Computed values

| formula | method | remark | result |
|---|---|---|---|
| the reaction CH2OH* → CHOH* + H* on Mo(111) | harmonic transition-state theory on rev-vdW-DF2 | this method missed its lab check on barriers | decadic logarithm of the forward rate coefficient in s⁻¹ at 200 °C 7.5; decadic logarithm of the forward rate coefficient in s⁻¹ at 300 °C 8.5; decadic logarithm of the forward rate coefficient in s⁻¹ at 400 °C 9.2; log10 of the site-normalized backward rate constant in s⁻¹ at unit coverages, 300 °C 7.0 |
| the reaction CH3NCCH* + O* → CH2NCCH* + OH* on Ru(10-11) | harmonic transition-state theory on RPBE//rev-vdW-DF2 | - | log10 of the forward rate constant in s⁻¹ at 200 °C, per site at unit coverages -4.3; log10 of the forward rate constant in s⁻¹ at 300 °C, per site at unit coverages -1.4; log10 of the forward rate constant in s⁻¹ at 400 °C, per site at unit coverages 0.7; log10 of the site-normalized backward rate constant in s⁻¹ at unit coverages, 300 °C 5.4 |
| conversion of cyclo[C(CH₂CH₃)(SiCl)CHCHCHCH]* to cyclo[C(CH₂CH₃)(Si)CHCHCHCH]* + Cl* over IrSi(011) (Si-terminated, axes chosen so that b < a < c) | harmonic transition-state theory on RPBE//rev-vdW-DF2 | the saddle has no imaginary mode on a rigid slab | decadic logarithm of the forward rate coefficient in s⁻¹ at 200 °C 12.5; decadic logarithm of the forward rate coefficient in s⁻¹ at 300 °C 12.5; decadic logarithm of the forward rate coefficient in s⁻¹ at 400 °C 12.6; log10 of the site-normalized backward rate constant in s⁻¹ at unit coverages, 300 °C 8.9 |
| the reaction Ta(N(CH3)2)2* → Ta(CH3NCH2)(N(CH3)2)* + H* on Al-terminated Al3Ta(110) | harmonic transition-state theory on optB88-vdW//rev-vdW-DF2 | the same calculation in rev-vdW-DF2 missed its lab check on barriers; the barrier may be too low, as DFT didn't follow the whole path | decadic logarithm of the forward rate coefficient in s⁻¹ at 200 °C 9.8; decadic logarithm of the forward rate coefficient in s⁻¹ at 300 °C 10.2; decadic logarithm of the forward rate coefficient in s⁻¹ at 400 °C 10.5; log10 of the site-normalized backward rate constant in s⁻¹ at unit coverages, 300 °C 9.3 |